formula & case & theory & ¹⁷O NQCC [MHz] & spin density integrated over the atom's Voronoi cell [electrons] \\
\hline
monoclinic hafnium oxide & niobium dopant on a hafnium site, charge 0, spin 1/2, about C1 symmetry, nucleus: O with 1 Nb at 2.04 Å and 2 Hf at 2.04 to 2.14 Å, 2.04 Å from the atom with the most spin & r2SCAN on HSE06 geometries & -1.36 & 0.032 \\